formula, symmetry, functional, remark, mixing energy relative to SrNiSn3 and SrNiIn3 in the I4mm structure [meV/atom]
In5Ni2SnSr2, C2, r2SCAN+rVV10, doubtful, -12.37
Sr2Ni2In3Sn3, C2, AM05, doubtful: it includes the strain energy of another functional's geometry, -15.56